Computed values

## amorphous GeS2, one Ne atom, at one cell's bottleneck, centred 2.5 Å from the nearest atom of the undisturbed glass, closest contact Ne to S 2.80 Å, at the transition state
r2SCAN+rVV10 results
remark: a learned potential made the glass; the top is approximate, as no saddle converged
net atomic charge on Ne (Bader): -0.05 e
Δr_max of the host atoms: 0.35 Å
glass strain energy: 0.15 eV

## clean rutile TiO2(110) slab, ordered monolayer of the carboxylic acid C19H38O2 (R-COOH → RCOO* + H*, R = octadecyl, H* on a surface anion), surface density 3.49 molecules per nm², 2 in each cell
rev-vdW-DF2 results
remark: sensitive to the slab's thickness
n(gauche) for the tail bonds: 0 per cell
average number of molecule–surface bonds: 1.5 per molecule
average O–Ti bond length (molecule–surface): 2.04 Å

## amorphous InGaZnO4 (cooled at 270 K/ps), O atom (neighbours Ga at 1.89 Å (which has 4 O), Ga at 1.91 Å (4 O), Ga at 1.98 Å (4 O); 1.68 Å from the defect) at an O vacancy (charge +2; the missing O was bonded to 1 In and 2 Ga; nearest metals Ga at 1.6 Å, Ga at 2.1 Å, In at 2.3 Å, In at 3.3 Å and Zn at 3.6 Å), 1 eV broadening, energy scale calibrated to ZnO's measured peak
r2SCAN with a full core hole results
remark: such values missed their lab check; a learned potential made the glass; includes a lasting rearrangement of the glass
photon energy at which the O K-edge absorption cross section first reaches 0.25 Mb: 532.40 eV
absorption-weighted mean photon energy ⟨E⟩ at the O K edge from 528 to 548 eV: 538.35 eV
oxygen K-edge absorption peak energy (1st of 2 peaks): 535.1 eV
absorption peak position E_peak at the O K edge (peak 2 of 2): 542.6 eV

## β-Si3N4(10-10) with 4.5 NH2 and 4.5 NH per nm², band of the antisymmetric N-H stretch of hydrogen-bonded NH2 bonded to Si (one mode per cell) at the reacting site after the step N-H* + SiMe3(NMe2) → N-SiMe3* + HNMe2, 1.3 nm² cell
r2SCAN+rVV10 results
remark: the product may have lower forms
mean bond distance of the stretching bonds: 1.013 Å
Cartesian interatomic force constant along the bond: 40.8 eV/Å²
H-bond length d(H···C): 2.39 Å

## a-InGaO (In:Ga = 3:1), O atom (bonded to 2 In and 1 Ga at 1.79 to 2.13 Å), no defects, quench #5
r2SCAN with semicore states results
remark: such values missed their lab check; a learned potential made the glass
C_Q(¹⁷O): 5.56 MHz

## amorphous In-Zn oxide (In:Zn = 1:1), O atom (bonded to 2 In and 2 Zn; 3.18 Å from the defect) at an O vacancy holding one H (charge -1; as H on metal; the missing O was bonded to 1 In and 2 Zn; nearest metals Zn at 1.7 Å, In at 1.9 Å, Zn at 2.0 Å, Zn at 3.1 Å and Zn at 3.4 Å)
HSE06 on r2SCAN geometries results
remark: such values missed their lab check; a learned potential made the glass; it may ionize in a larger cell; metals trap two of the electrons, and in HSE06 such forms are almost never as stable as charge +1
C_Q(¹⁷O): 2.78 MHz

## CF2 on an otherwise clean Nb(110) surface, molecularly adsorbed at 0.81 per nm²
rev-vdW-DF2 results
remark: at best metastable, as a reacted form is lower in r2SCAN+rVV10
shortest bond from adsorbate C to surface Nb: 2.14 Å

## wurtzite GaN (P63mc), Ca on Ga's site, charge +1, spin 1, about Cs symmetry, nucleus: Ga with 4 N at 1.94 to 1.95 Å, 4.68 Å from the atom with the most spin, mean of 2 alike
DD-PBE0 on HSE06 geometries results
remark: the isotropic part lacks core polarization
A_iso(⁶⁹Ga): -7.28 MHz
dipolar hyperfine coupling T(⁶⁹Ga) (A∥ = A_iso + 2T): 1.62 MHz

## a-InZnO (In:Zn = 1:5), O atom (bonded to 1 In and 3 Zn; 3.04 Å from the defect) at interstitial H (charge -1; as a hydroxyl; nearest metals Zn at 2.4 Å, Zn at 2.4 Å, Zn at 2.5 Å, Zn at 2.6 Å and Zn at 2.6 Å)
HSE06 on r2SCAN geometries results
remark: such values missed their lab check; a learned potential made the glass; it may ionize in a larger cell; metals trap two of the electrons, and in HSE06 such forms are almost never as stable as charge +1; includes a lasting rearrangement of the glass
C_Q(¹⁷O): 2.38 MHz

## polar Pca2₁ phase of Hf0.5Zr0.5O2 with 6.25 cat.% Sn, Hf15Zr15Sn2O64 SQS (one configuration), (001) film strained biaxially by 0%, collective polarization reversal with role reversal of polar and spacer layers
HSE06 on r2SCAN+rVV10 geometries results
remark: not checked against measurements
energy barrier for polarization reversal: 56.4 meV per formula unit

## amorphous indium gallium zinc oxide with an atomic ratio of In:Ga:Zn = 1:4:1, Ga atom (neighbours O at 1.91, 1.96 and 1.96 Å; H at 1.67 Å; nearest metal Ga at 2.64 Å; 1.67 Å from the defect) at an O vacancy with one H 2.2 Å away (charge 0; as H on metal; the missing O was bonded to 3 Ga; the metals nearest to the vacant site are Ga at 1.6 Å, Ga at 1.7 Å, Ga at 2.4 Å, Ga at 3.7 Å and Ga at 3.7 Å)
r2SCAN results
remark: not checked against measurements; a learned potential made the glass; this method's Ga and In couplings were 30 to 70% too small in two measured radicals; the isotropic part lacks core polarization; this form is never the stable one in HSE06
Fermi contact term of the ⁶⁹Ga nucleus: -147 MHz
smallest-magnitude principal component of the ⁶⁹Ga HFC tensor: -32.0 MHz
intermediate-magnitude principal component of the gallium-69 hyperfine interaction: -205 MHz
⁶⁹Ga hyperfine coupling Azz (largest-magnitude principal value): -206 MHz

## diamond(111) slab whose top C atoms each bear a single H, surface C atom (bonded to 3 C, and to Hf of the adsorbate; 0.1 Å above the adsorbate-free surface's top heavy atom) beside the adsorbed product of the step C-H* + HfCl4 → C-HfCl3* + HCl, adsorption density 1.14 nm⁻²
PBEsol ΔSCF on r2SCAN+rVV10 geometries results
remark: its lab check passed, but had no case like this; the product may have lower forms
C 1s core ionization energy (relative to the vacuum level of the surface with no adsorbate, calibrated using one experimental peak): 287.61 eV
ΔBE(C 1s) vs. the substrate peak: -0.77 eV

## POF3(a) → PF2O(a) + F(a) on the Pt(111) facet
harmonic transition-state theory on rev-vdW-DF2 results
remark: this method missed its lab check on barriers; the saddle is mainly another motion than the bond's breaking
log10 of the rate constant of the forward reaction in s⁻¹ at 200 °C: 4.0
log10 of the rate constant of the forward reaction in s⁻¹ at 300 °C: 5.2
log10 of the rate constant of the forward reaction in s⁻¹ at 400 °C: 6.1
log10 kb (s⁻¹ per site, unit coverages) at 300 °C: 7.4
log10 of the reaction probability per incident gas molecule at 300 °C: -7.9

## a-InZnO (In:Zn = 1:3), O atom (bonded to 2 In and 2 Zn; 3.83 Å from the defect) at an O vacancy (charge +2; the missing O was bonded to 4 Zn; nearest metals Zn at 1.9 Å, Zn at 2.1 Å, Zn at 2.4 Å, Zn at 2.9 Å and Zn at 2.9 Å)
LAK on r2SCAN geometries results
remark: such values missed their lab check; a learned potential made the glass
C_Q(¹⁷O): -3.26 MHz

## gaseous InCl3(py), name: trichloro(pyridine)indium
binary-encounter-Bethe (BEB) theory on Hartree-Fock orbitals with an ωB97M-V threshold results
remark: not checked against measurements
total electron-impact ionization cross section at 12 eV: 0.619 Å²
total electron-impact ionization cross section at 15 eV: 3.58 Å²

## an extra Pd atom in amorphous Ti35Al15N50, relaxed from the largest voids, mean over sites
r2SCAN results
remark: a learned potential made the glass
Bader charge of Pd at rest: -0.52 e
Bader volume of Pd at its equilibrium site: 20.1 Å^3
magnetic moment of Pd at its equilibrium site: 0 Bohr magnetons
nearest-neighbor distance of Pd in the relaxed structure: 2.15 Å

## polar tetragonal (P4mm) BaTiO3(001) slab between the (001) faces of two short-circuited platinum electrodes, 17 cation planes thick, ending in TiO2, fcc Pt strained to fit the film, abrupt single-domain model, with Hf in place of all the outermost cations at its top interface, polarized toward the top interface, reached by spontaneous reversal from the opposite polarity, planes counted from the interface that the polarization points away from
r2SCAN+rVV10 results
remark: not checked against measurements
out-of-plane component of the cation–anion relative polar displacement for cation layer 7: 0.15 Å
out-of-plane component of the cation–anion relative polar displacement for cation layer 8: 0.13 Å
out-of-plane component of the cation–anion relative polar displacement for cation layer 9: 0.15 Å
out-of-plane component of the cation–anion relative polar displacement for cation layer 10: 0.14 Å
out-of-plane component of the cation–anion relative polar displacement for cation layer 11: 0.15 Å
out-of-plane component of the cation–anion relative polar displacement for cation layer 12: 0.13 Å

## amorphous indium gallium zinc oxide with an atomic ratio of In:Ga:Zn = 1:1:2, O atom (bonded to 1 Ga and 2 Zn; 2.97 Å from the defect) at an O vacancy (charge +2; the missing O was bonded to 1 Ga and 2 Zn; nearest metals Zn at 2.4 Å, Zn at 2.5 Å, Ga at 3.0 Å, Zn at 3.1 Å and Ga at 3.3 Å)
r2SCAN results
remark: not checked against measurements; a learned potential made the glass; without the cell's charged background, about 0.2 eV higher per unit of positive charge; with the core hole its sign may differ
O 1s XPS binding energy shift (initial-state approximation) referenced to the mean of all O sites in the defect-free film: 0.23 eV
defect-induced initial-state shift in the O 1s binding energy of the same atom: 0.44 eV

## reaction Ru(cymene)* → Ru(cyclo[C(C(CH3)2)CHCHC(CH3)CHCH])* + H* on Ru(0001), cymene: p-cymene
harmonic transition-state theory on RPBE//rev-vdW-DF2 results
remark: an adsorbate's ring lies on the surface, and has nearly left its metal
log10 kb (s⁻¹ per site, unit coverages) at 300 °C: 7.7

## Ir1 O2 (P42/mnm, no. 136), Sb diffusing by the vacancy mechanism, on the Ir sublattice, in a pair with one Ir vacancy
RPBE on r2SCAN geometries results
remark: not checked against measurements; a structure wasn't relaxed in its final electronic state
Eb(solute–vacancy), with Eb > 0 for attraction: 0.29 eV

## amorphous Ga-Zn oxide (Ga:Zn = 1:1), Zn atom (bonded to 4 O; 3.92 Å from the defect) at an O vacancy holding two H (charge 0; as two H on metals; the missing O was bonded to 2 Ga and 1 Zn; nearest metals Ga at 1.7 Å, Ga at 2.9 Å, Ga at 3.1 Å, Zn at 3.6 Å and Ga at 3.7 Å)
HSE06 on r2SCAN geometries results
remark: such values missed their lab check; a learned potential made the glass; includes a lasting rearrangement of the glass
nuclear quadrupole coupling constant C_Q of ⁶⁷Zn: 12.6 MHz

## amorphous In-Ga oxide (In:Ga = 2:1), In atom (with a share of the trapped electrons; neighbours O at 2.12, 2.21, 2.26, 2.31 and 2.48 Å; nearest metal Ga at 2.77 Å; 2.0 Å from the defect) at an O vacancy (charge 0; the missing O was bonded to 2 In and 1 Ga; nearest metals Ga at 1.6 Å, In at 2.0 Å, In at 2.6 Å, In at 3.1 Å and In at 3.4 Å)
r2SCAN ΔSCF results
remark: not checked against measurements; a learned potential made the glass
ΔBE(In 3d) relative to the In mean in the defect-free film: -0.13 eV

## reaction Ta((CH3)3CN)(N(CH3)2)(NH)* + H* → Ta((CH3)3CN)(NH)* + HN(CH3)2* on N-terminated ε-TaN(10-11)
RPBE//rev-vdW-DF2 results
remark: this method puts whole depositions too far uphill
reaction energy with each species adsorbed separately: 1.18 eV

## amorphous In-Zn oxide (In:Zn = 5:1), O atom (of a hydroxyl; neighbours Zn at 1.96 Å (which has 4 O), In at 2.21 Å (6 O), In at 2.39 Å (6 O); H at 1.009 Å; 1.01 Å from the defect) at interstitial H (charge +1; as a hydroxyl; nearest metals Zn at 2.4 Å, In at 2.6 Å, In at 2.7 Å, In at 2.8 Å and Zn at 2.8 Å)
HSE06 on r2SCAN geometries results
remark: such values missed their lab check; a learned potential made the glass
C_Q(¹⁷O): -3.86 MHz
quadrupolar asymmetry parameter ηQ: 0.28